Calculated properties

trigonal AuNb2Se4 (P3m1, trigonal) was studied in r²SCAN+rVV10, where its colour CIELAB (L*) equals 69, its colour CIELAB (a*) equals -1, its colour CIELAB (b*) equals -5 and its colour CIELAB (C*) equals 5.

tetragonal Sr2NiZn4Ga3 (P-4m2, tetragonal) was studied in r²SCAN, where its permittivity at 633 nm (ε1) equals -3.9 and its permittivity at 633 nm (ε2) equals 16.